Calculated properties

## Si¹⁺–O–Si⁴⁺ pathway for silicon migration (across 17, Si–O–Si angle of 139°) in model A of the interface between (111) silicon and SiO2
r2SCAN (VASP, relaxed, arrangements: 3, force limit: 0.015) results
formation energy relative to the atom in crystalline Si: 3.41 eV